Computed values

monoclinic Nb6Si5 (space group No. 15) by r2SCAN meta-GGA => density of electronic states g(E) within roughly 0.4 eV on either side of the Fermi level 0.497 states/eV per atom
monoclinic In8Te3Se2S3 (space group No. 8), neutral In antisite on the Te site (In_Te) (site 1 of 3), 48-atom supercell by HSE06 hybrid DFT => density of electronic states g(E) within roughly 0.4 eV on either side of the Fermi level 0.269 states/eV per atom
tetragonal Ca2Ni4ZnP3 (space group No. 115) by OFR2 => density of electronic states g(E) within roughly 0.4 eV on either side of the Fermi level 0.537 states/eV per atom
rhombohedral Pt5Cu3 (space group No. 166), neutral Cu vacancy defect (Vac_Cu), 32-atom supercell by r2SCAN+SOC => density of electronic states g(E) within roughly 0.4 eV on either side of the Fermi level 0.734 states/eV per atom